First-principles data

Ir(CH3C(O)CHC(CH2)O) adsorbed on Si-terminated IrSi(011) (axes b < a < c); rev-vdW-DF2; shortest Ir–Si bond length between adsorbate and surface: 2.27 angstrom; shortest iridium-iridium bond from adsorbate to surface: 2.64 angstrom; shortest C–Si bond length between adsorbate and surface: 2.00 angstrom; max. C-C bond length (adsorbate): 1.50 angstrom; maximum Ir-O bond length within the adsorbate: 2.17 angstrom; maximum C-O bond length within the adsorbate: 1.27 angstrom